DFT results

When an O atom (bonded to 2 Ga and 1 Zn at 1.83 to 1.98 Å) in amorphous Ga-Zn oxide (Ga:Zn = 5:1) (defect-free, quenched sample 5) is calculated with r2SCAN with semicore states (remark: such values missed their lab check; a learned potential made the glass), the nuclear quadrupole coupling constant C_Q of ¹⁷O is 5.49 MHz.
We ran r2SCAN with semicore states on an O atom (bonded to 3 In and 1 Ga at 1.86 to 2.29 Å) in amorphous In-Ga-O with In:Ga = 1:1 (defect-free, quenched sample 8) (remark: such values missed their lab check; a learned potential made the glass) and found that its nuclear quadrupole coupling constant C_Q of ¹⁷O is -2.00 MHz.
When an O atom (bonded to 1 Ga and 3 Zn; 3.93 Å from the defect) at interstitial H (charge -1; as H on metal; nearest metals Zn at 1.6 Å, Zn at 1.6 Å, Ga at 3.0 Å, Zn at 3.5 Å and Zn at 3.6 Å) in amorphous Ga-Zn-O with Ga:Zn = 1:2 is calculated with LAK on r2SCAN geometries (remark: such values missed their lab check; a learned potential made the glass; usually not the lowest form at this charge; includes a lasting rearrangement of the glass), the nuclear quadrupole coupling constant C_Q of ¹⁷O is -1.61 MHz.
We ran r2SCAN meta-GGA on an O atom (bonded to 1 Ga and 2 Zn; to 1 In, 1 Ga and 2 Zn without the defect; 1.90 Å from the defect) at an O vacancy with one H 3.9 Å away (charge -1; as H on metal; the missing O was bonded to 2 Ga and 1 Zn; the metals nearest to the vacant site are Zn at 1.2 Å, Ga at 1.8 Å, Ga at 2.2 Å, Zn at 3.1 Å and Zn at 3.6 Å) in amorphous mixed oxide of indium, gallium and zinc in the atomic proportions 1:3:2 (remark: such values missed their lab check; a learned potential made the glass; metals trap two of the electrons, and in HSE06 such forms are almost never as stable as charge +1; includes a lasting rearrangement of the glass) and found that its nuclear quadrupole coupling constant C_Q of ¹⁷O is 4.61 MHz and its asymmetry parameter η of the electric field gradient tensor is 0.50.